With r2SCAN+SOC, we obtain for B19 MoIr (space group Pmma) a density of electronic states g(E) within roughly 0.2 eV on either side of the Fermi level of 0.669 states/eV per atom and an average Fermi velocity of 5.276 10⁵ m/s.
With PET-OMat-S (machine-learned potential), we obtain for Ni3Ir2PtCu9 (space group Cm) a B_0 of 178 GPa.
With rVV10, we obtain for C7H4Br2S (space group P21/m) a theoretical energy gap of 1.16 eV.
With DFT (PBEsol), we obtain for semseyite (Pb9Sb8S21) (shear strain of +2.25% between the [100] and [010] directions) a theoretical smallest valence-to-conduction band gap at the same k-point of 1.248 eV. When unstrained Pb9Sb8S21 (semseyite, C2/c) is measured, the band gap is 1.5 eV.
Calculations on CdZn2HgS4 (space group I-4) (cell parameters taken from CdZn2HgSe4) with sX-LDA yield a theoretical smallest valence-to-conduction band gap at the same k-point of 1.329 eV.
With DFT (r2SCAN), we obtain for Li2CuCl3 (space group I4/mmm) a theoretical energy gap of 1.71 eV.
Calculations on Ir3Sn4 (space group C2/m) with PET-OMAD-S (machine-learned potential) yield an average volume per atom of 19.8 A^3/atom.
With DFT (PBEsol), we obtain for AuSn2Sb3 (space group Cm) (Cm order) an average volume per atom of 33.3 A^3/atom.